DFT results

Calculations on the gas-phase reaction Co(acac)3 + HF → CoF(acac)2 + Hacac (acac: acetylacetonato) with ωB97M(2)//PBE0-D3(BJ) (remark: not checked against measurements; the functionals disagree widely; far from the other functionals; a ground state's spin is unsure) yield a reaction enthalpy at 298 K of 173.9 kJ/mol.